At the r2SCAN level, magnesium boride (MgB) [#166] shows a 300 K lattice-scattering resistivity in the basal plane of 5.048 μΩ cm, a c-axis resistivity due to electron-phonon scattering at 300 K of 8.357 μΩ cm, an electron-phonon coupling constant λ of 0.416 and an electron mean free path at 300 K of 28.67 nm.
At the PBEsol level, EuGe2-type barium disilicide (at 4 GPa) shows a 300 K lattice-scattering resistivity in the basal plane of 20.17 μΩ cm, a c-axis resistivity due to electron-phonon scattering at 300 K of 39.36 μΩ cm, an electron-phonon coupling constant λ of 0.432 and an electron mean free path at 300 K of 7.877 nm.
According to r2SCAN, Zr3CN [#148] has a 300 K lattice-scattering resistivity in the basal plane of 129.7 μΩ cm, a c-axis resistivity due to electron-phonon scattering at 300 K of 114.6 μΩ cm, an electron-phonon coupling constant λ of 0.897 and an electron mean free path at 300 K of 1.544 nm.
According to r2SCAN, Ta2SiP3 [P-4m2] (on the lattice of Hf2SiP3) has a 300 K lattice-scattering resistivity in the basal plane of 33.81 μΩ cm, a c-axis resistivity due to electron-phonon scattering at 300 K of 143.3 μΩ cm, an electron-phonon coupling constant λ of 0.442 and an electron mean free path at 300 K of 5.440 nm.
At the PBEsol level, hafnium carbide (Hf2C) [#164] shows a 300 K lattice-scattering resistivity in the basal plane of 18.52 μΩ cm, a c-axis resistivity due to electron-phonon scattering at 300 K of 39.02 μΩ cm, an electron-phonon coupling constant λ of 0.288 and an electron mean free path at 300 K of 6.787 nm.
At the r2SCAN level, lutetium nitride (Lu4N3) [#139] shows a 300 K lattice-scattering resistivity in the basal plane of 29.13 μΩ cm, a c-axis resistivity due to electron-phonon scattering at 300 K of 32.93 μΩ cm, an electron-phonon coupling constant λ of 0.306 and an electron mean free path at 300 K of 7.658 nm.
At the r2SCAN level, intermetallic LaMgZn2Al2 [#164] shows a 300 K lattice-scattering resistivity in the basal plane of 31.68 μΩ cm, a c-axis resistivity due to electron-phonon scattering at 300 K of 29.87 μΩ cm, an electron-phonon coupling constant λ of 0.515 and an electron mean free path at 300 K of 6.444 nm.
According to r2SCAN, tantalum titanium carbide (TaTi2C3) [#129] has a 300 K lattice-scattering resistivity in the basal plane of 20.98 μΩ cm, a c-axis resistivity due to electron-phonon scattering at 300 K of 34.32 μΩ cm, an electron-phonon coupling constant λ of 0.539 and an electron mean free path at 300 K of 6.107 nm.
At the r2SCAN level, BaRu2BP [I4mm] shows a 300 K lattice-scattering resistivity in the basal plane of 17.25 μΩ cm, a c-axis resistivity due to electron-phonon scattering at 300 K of 39.16 μΩ cm, an electron-phonon coupling constant λ of 0.153 and an electron mean free path at 300 K of 17.18 nm.
At the r2SCAN level, Zr2CO [#166] (at 2 GPa) shows a 300 K lattice-scattering resistivity in the basal plane of 12.63 μΩ cm, a c-axis resistivity due to electron-phonon scattering at 300 K of 41.58 μΩ cm, an electron-phonon coupling constant λ of 0.471 and an electron mean free path at 300 K of 7.684 nm.
At the PBEsol level, calcium yttrium tin carbide (CaY2SnC) [#123] (remark: doubtful) shows a 300 K lattice-scattering resistivity in the basal plane of 53.88 μΩ cm, a c-axis resistivity due to electron-phonon scattering at 300 K of 40.49 μΩ cm, an electron-phonon coupling constant λ of 0.131 and an electron mean free path at 300 K of 21.19 nm.
At the r2SCAN level, strontium silver silicide (SrAg2Si2) [#139] (in the SrAg2Zn2 lattice) shows a 300 K lattice-scattering resistivity in the basal plane of 22.11 μΩ cm, a c-axis resistivity due to electron-phonon scattering at 300 K of 11.38 μΩ cm, an electron-phonon coupling constant λ of 0.435 and an electron mean free path at 300 K of 8.960 nm.
According to r2SCAN, ruthenium nickel silicide (RuNi3Si8) [#221] ((001) in-plane biaxial strain of +0.8%) has a 300 K lattice-scattering resistivity in the basal plane of 14.79 μΩ cm, a c-axis resistivity due to electron-phonon scattering at 300 K of 16.36 μΩ cm, an electron-phonon coupling constant λ of 0.285 and an electron mean free path at 300 K of 13.87 nm.
At the r2SCAN level, intermetallic ZrTiCu [#129] shows a 300 K lattice-scattering resistivity in the basal plane of 31.01 μΩ cm, a c-axis resistivity due to electron-phonon scattering at 300 K of 53.71 μΩ cm, an electron-phonon coupling constant λ of 0.448 and an electron mean free path at 300 K of 4.966 nm.
At the PBEsol level, LuTiGe [P4/nmm] shows a 300 K lattice-scattering resistivity in the basal plane of 36.52 μΩ cm, a c-axis resistivity due to electron-phonon scattering at 300 K of 116.3 μΩ cm, an electron-phonon coupling constant λ of 0.297 and an electron mean free path at 300 K of 4.176 nm.
According to r2SCAN, Pd3Ni3GeSi2 [P-6] has a 300 K lattice-scattering resistivity in the basal plane of 18.22 μΩ cm, a c-axis resistivity due to electron-phonon scattering at 300 K of 18.46 μΩ cm, an electron-phonon coupling constant λ of 0.218 and an electron mean free path at 300 K of 12.30 nm.
According to r2SCAN, intermetallic LaAuZn2 [#160] has a 300 K lattice-scattering resistivity in the basal plane of 65.50 μΩ cm, a c-axis resistivity due to electron-phonon scattering at 300 K of 261.7 μΩ cm, an electron-phonon coupling constant λ of 1.730 and an electron mean free path at 300 K of 1.926 nm.
At the r2SCAN level, intermetallic Nb2Cu [#140] shows a 300 K lattice-scattering resistivity in the basal plane of 64.94 μΩ cm, a c-axis resistivity due to electron-phonon scattering at 300 K of 64.60 μΩ cm, an electron-phonon coupling constant λ of 0.531 and an electron mean free path at 300 K of 2.546 nm.
At the r2SCAN level, intermetallic Ca2Rh3Al [#166] shows a 300 K lattice-scattering resistivity in the basal plane of 29.75 μΩ cm, a c-axis resistivity due to electron-phonon scattering at 300 K of 20.90 μΩ cm, an electron-phonon coupling constant λ of 0.360 and an electron mean free path at 300 K of 7.426 nm.
According to r2SCAN, intermetallic Nb3Mo3AlSn [#146] (remark: doubtful) has a 300 K lattice-scattering resistivity in the basal plane of 187.8 μΩ cm, a c-axis resistivity due to electron-phonon scattering at 300 K of 145.7 μΩ cm, an electron-phonon coupling constant λ of 0.581 and an electron mean free path at 300 K of 2.478 nm.
At the r2SCAN level, intermetallic BaIrNiAu [#160] shows a 300 K lattice-scattering resistivity in the basal plane of 15.23 μΩ cm, a c-axis resistivity due to electron-phonon scattering at 300 K of 74.48 μΩ cm, an electron-phonon coupling constant λ of 0.530 and an electron mean free path at 300 K of 17.55 nm.
At the r2SCAN level, intermetallic WTaAl10 [#149] shows a 300 K lattice-scattering resistivity in the basal plane of 13.90 μΩ cm, a c-axis resistivity due to electron-phonon scattering at 300 K of 23.80 μΩ cm, an electron-phonon coupling constant λ of 0.177 and an electron mean free path at 300 K of 18.38 nm.
According to r2SCAN, Nb2TaSi3C6 [#156] (in the TaTi2Si3C6 lattice) has a 300 K lattice-scattering resistivity in the basal plane of 86.33 μΩ cm, a c-axis resistivity due to electron-phonon scattering at 300 K of 439.0 μΩ cm, an electron-phonon coupling constant λ of 0.687 and an electron mean free path at 300 K of 2.534 nm.
According to PBEsol, lanthanum trialuminide [#166] has a 300 K lattice-scattering resistivity in the basal plane of 56.73 μΩ cm, a c-axis resistivity due to electron-phonon scattering at 300 K of 62.51 μΩ cm, an electron-phonon coupling constant λ of 0.660 and an electron mean free path at 300 K of 3.730 nm.
According to r2SCAN, Pd2CaPAs [#107] has a 300 K lattice-scattering resistivity in the basal plane of 36.32 μΩ cm, a c-axis resistivity due to electron-phonon scattering at 300 K of 14.88 μΩ cm, an electron-phonon coupling constant λ of 0.525 and an electron mean free path at 300 K of 5.901 nm.
According to r2SCAN, Y4CNO2 [#139] has a 300 K lattice-scattering resistivity in the basal plane of 21.26 μΩ cm, a c-axis resistivity due to electron-phonon scattering at 300 K of 22.04 μΩ cm, an electron-phonon coupling constant λ of 0.320 and an electron mean free path at 300 K of 10.47 nm.
According to r2SCAN, Zr3Nb3Ir2 [R32] (on the lattice of Ti3Nb3Ir2) has a 300 K lattice-scattering resistivity in the basal plane of 26.99 μΩ cm, a c-axis resistivity due to electron-phonon scattering at 300 K of 26.18 μΩ cm, an electron-phonon coupling constant λ of 0.452 and an electron mean free path at 300 K of 4.675 nm.
According to r2SCAN, CoNiSn4 [P4/mmm] has a 300 K lattice-scattering resistivity in the basal plane of 9.072 μΩ cm, a c-axis resistivity due to electron-phonon scattering at 300 K of 10.37 μΩ cm, an electron-phonon coupling constant λ of 0.198 and an electron mean free path at 300 K of 19.32 nm.
At the PBEsol level, MgAl5 [P-62m] (on the lattice of MgGa5) (remark: doubtful) shows a 300 K lattice-scattering resistivity in the basal plane of 6.483 μΩ cm and a c-axis resistivity due to electron-phonon scattering at 300 K of 5.678 μΩ cm.
According to PBEsol, barium copper silicide (Ba2CuSi) [#160] (in the Ba2PtSi lattice) has a 300 K lattice-scattering resistivity in the basal plane of 76.44 μΩ cm, a c-axis resistivity due to electron-phonon scattering at 300 K of 107.8 μΩ cm, an electron-phonon coupling constant λ of 0.573 and an electron mean free path at 300 K of 4.213 nm.
At the r2SCAN level, intermetallic CaRh3Ga2 [#191] (in the LaRh3Ga2 lattice) shows a 300 K lattice-scattering resistivity in the basal plane of 72.41 μΩ cm, a c-axis resistivity due to electron-phonon scattering at 300 K of 8.400 μΩ cm, an electron-phonon coupling constant λ of 0.899 and an electron mean free path at 300 K of 7.158 nm.
According to PBEsol, iridium monoboride [#194] has a 300 K lattice-scattering resistivity in the basal plane of 7.920 μΩ cm, a c-axis resistivity due to electron-phonon scattering at 300 K of 6.544 μΩ cm, an electron-phonon coupling constant λ of 0.159 and an electron mean free path at 300 K of 33.83 nm.